Calculated properties

According to DFT (PBEsol), polar orthorhombic (Pca21) Hf0.5Zr0.5O2 with Cr on 6.25% of the cation sites and compensating vacancies on 1.56% of the O sites (stress-free, one quasi-random Hf15Zr15Cr2O63 cell, uniform polarization reversal through the tetragonal structure) (remark: not checked against measurements; the tetragonal structure is distorted) has an energy difference between the reversed and initial states at fixed dopant positions of 28.0 meV per formula unit and a spontaneous polarization Ps (half the switched charge along c) of 48.6 μC cm⁻².
According to r2SCAN meta-GGA, polar orthorhombic (Pca21) Hf0.5Zr0.5O2 with Ta on 3.12% of the cation sites and N on 1.56% of the anion sites (stress-free, one quasi-random Zr16Hf15TaO63N cell, uniform polarization reversal with the polar and spacer layers swapping roles) (remark: not checked against measurements) has an energy difference between the reversed and initial states at fixed dopant positions of 6.1 meV per formula unit and a spontaneous polarization Ps (half the switched charge along c) of 52.1 μC cm⁻².
According to DFT (PBEsol), polar orthorhombic (Pca21) HfO2 with Gd on 6.25% of the cation sites, Ti on 3.12% of the cation sites and compensating vacancies on 1.56% of the O sites (stress-free, one quasi-random Hf29Gd2TiO63 cell, uniform polarization reversal with the polar and spacer layers swapping roles) (remark: not checked against measurements) has an energy difference between the reversed and initial states at fixed dopant positions of 8.6 meV per formula unit and a spontaneous polarization Ps (half the switched charge along c) of 49.7 μC cm⁻².
According to DFT (PBEsol), barium-doped HfO2 in the polar Pca2_1 phase, Ba on 3.12% of cation sites with compensating V_O on 1.56% of O sites ((111) film at 0% biaxial strain, one quasi-random Hf31BaO63 cell, uniform polarization reversal with the polar and spacer layers swapping roles) (remark: not checked against measurements) has an energy difference between the reversed and initial states at fixed dopant positions of 28.6 meV per formula unit and a spontaneous polarization Ps (half the switched charge along c) of 49.8 μC cm⁻².
At the DFT (PBEsol) level, charge-compensated La/Ce co-doped polar orthorhombic HfO2 (Pca2_1) with La on 6.25% and Ce on 3.12% of cation sites and vacancies on 1.56% of O sites (stress-free, one quasi-random Hf29La2CeO63 cell, uniform polarization reversal with the polar and spacer layers swapping roles) (remark: not checked against measurements) shows an energy difference between the reversed and initial states at fixed dopant positions of 17.6 meV per formula unit and a spontaneous polarization Ps (half the switched charge along c) of 45.6 μC cm⁻².
At the DFT-LDA level, polar orthorhombic (Pca21) HfO2 with Zr on 50% of the cation sites (stress-free, one quasi-random Hf16Zr16O64 cell, uniform polarization reversal with the polar and spacer layers swapping roles) (remark: not checked against measurements) shows an energy difference between the reversed and initial states at fixed dopant positions of 0.1 meV per formula unit and a spontaneous polarization Ps (half the switched charge along c) of 56.7 μC cm⁻².
At the r2SCAN meta-GGA level, calcium-doped ZrO2 in the polar Pca2_1 phase, Ca on 3.12% of cation sites with compensating V_O on 1.56% of O sites ((001) film at +1% biaxial strain, one quasi-random Zr31CaO63 cell, uniform polarization reversal through the tetragonal structure) (remark: not checked against measurements) shows an energy difference between the reversed and initial states at fixed dopant positions of 11.5 meV per formula unit and a spontaneous polarization Ps (half the switched charge along c) of 43.1 μC cm⁻².
According to DFT-LDA, Hf0.5Zr0.5O2:(In,Ta) in the polar Pca2₁ phase, on 3.12% and 3.12% of cation sites respectively (stress-free, one quasi-random Hf15Zr15InTaO64 cell, uniform polarization reversal with the polar and spacer layers swapping roles) (remark: not checked against measurements) has an energy difference between the reversed and initial states at fixed dopant positions of -0.6 meV per formula unit and a spontaneous polarization Ps (half the switched charge along c) of 56.5 μC cm⁻².